TiTaFeRu [P4mm]
functional: DFT (r2SCAN)
unscreened plasma energy of free electrons: 4.39 eV
least unscreened plasma energy over polarisations: 4.30 eV
lowest plasmon: 15.75 eV
sunlight absorbed by an opaque piece: 44 %
daylight through a 10 nm film: 16 %
width of hyperbolic range: 0.00 eV

monoclinic Fe2RhCl8 (iron rhodium chloride) [#8]
functional: r²SCAN+U+rVV10
formation energy: -0.92 eV per atom